Simulation summary

Formula & System & Method & Remark & Closest bonding distance of adsorbate Se to surface Ir [Å] \\
\hline
H$_2$Se adsorption complex on clean Ir(111) & coverage 0.98 per nm², intact & rev-vdW-DF2 & at best metastable, as a reacted form is lower in r2SCAN+rVV10 & 2.47 \\